DFT results

At the DFT (PBE) level, L12 NiPt3 [Pm-3m] (remark: doubtful) shows a mixing energy relative to Pt and Ni in the Fm-3m structure of -65.13 meV/atom.